With r²SCAN+rVV10, we obtain for polar Pca2₁ ZrO₂ containing Sr on 3.12% of cation sites together with compensating O-site vacancies on 1.56% of O sites ((001) film at 0% biaxial strain, one quasi-random Zr31SrO63 cell) an effective coordination number of strontium of 6.3, an average bond distance of Sr to its bonded neighbors of 2.443 angstrom, an effective coordination number of zirconium of 6.6, an average bond distance of Zr to its bonded neighbors of 2.143 angstrom, an effective coordination number of oxygen of 3.3 and an average bond distance of O to its bonded neighbors of 2.144 angstrom. Calculations on polar orthorhombic (Pca21) Hf0.5Zr0.5O2 with Sr on 3.12% of the cation sites and compensating vacancies on 1.56% of the O sites ((111) film at +2% biaxial strain, one quasi-random Zr16Hf15SrO63 cell) with r²SCAN+rVV10 yield an effective coordination number of strontium of 6.3, an average bond distance of Sr to its bonded neighbors of 2.456 angstrom, an effective coordination number of hafnium of 6.6, an average bond distance of Hf to its bonded neighbors of 2.138 angstrom, an effective coordination number of zirconium of 6.5 and an average bond distance of Zr to its bonded neighbors of 2.150 angstrom. With r²SCAN+rVV10, we obtain for polar Pca2₁ Hf₀.₅Zr₀.₅O₂ containing Sr on 6.25% of cation sites together with compensating O-site vacancies on 3.12% of O sites ((111) film at +2% biaxial strain, one quasi-random Hf15Zr15Sr2O62 cell) an effective coordination number of strontium of 6.3, an average bond distance of Sr to its bonded neighbors of 2.474 angstrom, an effective coordination number of hafnium of 6.5, an average bond distance of Hf to its bonded neighbors of 2.134 angstrom, an effective coordination number of zirconium of 6.3 and an average bond distance of Zr to its bonded neighbors of 2.144 angstrom. Calculations on the tetragonal (P42/nmc) phase of HfO₂ doped with Sr on 3.12% of cation sites, with 1.56% of the O sites vacant for charge compensation (clamped to the polar phase's (111) plane at +3% biaxial strain, in its own lowest orientation, one quasi-random Hf31SrO63 cell) with r²SCAN+rVV10 (remark: the tetragonal cell is distorted, and is tetragonal only on average) yield an effective coordination number of strontium of 7.7, an average bond distance of Sr to its bonded neighbors of 2.548 angstrom, an effective coordination number of hafnium of 6.5, an average bond distance of Hf to its bonded neighbors of 2.137 angstrom, an effective coordination number of oxygen of 3.3 and an average bond distance of O to its bonded neighbors of 2.142 angstrom.